HfSiO4 (hafnium orthosilicate) [F-43m, no. 216], (110) face, 11.7 Å thick layer | RPBE (remark: doubtful: it includes the strain energy of another functional's geometry) | surface energy: 1.45 J/m²